- VCsP2S7 (C2, no. 5): r2SCAN meta-GGA distance to the next valence band of its spin 0.17 eV
- FeCdLi2Cl6 (P1, no. 1): r2SCAN+U distance to the next valence band of its spin 0.57 eV
- Cu(IO3)2·2H2O (P2_1/c, no. 14): r2SCAN+rVV10 distance to the next valence band of its spin 0.32 eV
- AlRhFeZr (F-43m, no. 216): r2SCAN meta-GGA distance to the next valence band of its spin 0.00 eV
- RuHgF5 (C2/c, no. 15): r2SCAN+rVV10 distance to the next valence band of its spin 0.01 eV
- Ce2Si2O7 (P2_1/c, no. 14): r2SCAN+U distance to the next valence band of its spin 0.00 eV, distance to the valence top of the other spin 2.92 eV
- Ga2MnSe4 (I-4, no. 82): r2SCAN meta-GGA distance to the next valence band of its spin 0.05 eV
- RuTlCsO4 (I-4, no. 82): r2SCAN+rVV10 distance to the next valence band of its spin 0.12 eV
- MnCs2ICl6 (I4/mmm, no. 139): r2SCAN+U+rVV10 distance to the next valence band of its spin 0.00 eV
- TlCrPa2O8 (Cmmm): r2SCAN meta-GGA distance to the next valence band of its spin 0.01 eV
- C32H26CuN8O10 (P-1, no. 2): r2SCAN+rVV10 distance to the next valence band of its spin 0.62 eV, distance to the valence top of the other spin 0.40 eV
- MnRaO2Br (Cmcm, no. 63): r2SCAN+U distance to the next valence band of its spin 0.12 eV
- MoVCrO7 (P-1, no. 2): r2SCAN+U distance to the next valence band of its spin 0.01 eV
- Tutton's salt Rb2Cr(SO4)2·6H2O: r2SCAN+U distance to the next valence band of its spin 0.00 eV
- U2O3Br4 (C2/m, no. 12): r2SCAN+rVV10 distance to the next valence band of its spin 0.00 eV
- FeAgRb2Br6 (Fm-3m, no. 225): r2SCAN+U+rVV10 distance to the next valence band of its spin 0.73 eV
- InFeTeO6 (P4_2nm, no. 102): r2SCAN+U distance to the next valence band of its spin 0.21 eV
- FeCs4SbCl12 (P4/mmm, no. 123): r2SCAN+U+rVV10 distance to the next valence band of its spin 0.05 eV
- LuMn2O5 (Pbam): r2SCAN+U distance to the next valence band of its spin 0.00 eV
- NiMgBaF6 (P-31c, no. 163): r2SCAN+U distance to the next valence band of its spin 0.00 eV, distance to the valence top of the other spin 0.12 eV
- NpCd2MgO6 (P2_1/c, no. 14): r2SCAN meta-GGA distance to the next valence band of its spin 0.00 eV, distance to the valence top of the other spin 0.30 eV
- Ni2ZnAsO6 (P1, no. 1): r2SCAN+U distance to the next valence band of its spin 0.31 eV
- MnK2RbH6 (Fm-3m, no. 225): r2SCAN meta-GGA distance to the next valence band of its spin 1.37 eV
- FeNaCl5 (C2/c, no. 15): r2SCAN+U+rVV10 distance to the next valence band of its spin 0.00 eV